G₀W₀@r2SCAN run on HfSiS in #129 finished: excited-electron lifetime at 2 eV from one-shot GW = 14.0 fs, electron IMFP at 2 eV (G0W0) = 7.0 nm, electron IMFP at 5 eV (G0W0) = 1.2 nm, quasihole lifetime at 2 eV from one-shot GW = 16.5 fs, G0W0 hole inelastic mean free path at 2 eV = 8.7 nm